Computed values

crystal	system	theory	remark	initial-state Ga 1s binding-energy shift (relative to its element's mean in the defect-free film) [eV]	initial-state Ga 1s binding-energy shift (relative to the same atom without the defect) [eV]
amorphous InGaZnO4 (cooled at 3 K/ps)	Ga atom (bonded to 4 O; 3.74 Å from the defect) at interstitial H (charge -1; as a hydroxyl; nearest metals Ga at 2.6 Å, Ga at 2.6 Å, Zn at 3.1 Å, Zn at 3.1 Å and Zn at 3.2 Å)	r2SCAN	not checked against measurements; a learned potential made the glass; metals trap two of the electrons, and in HSE06 such forms are almost never as stable as charge +1; includes a lasting rearrangement of the glass; without the cell's charged background, about 0.2 eV higher per unit of positive charge; with the core hole its sign may differ	0.33	-0.08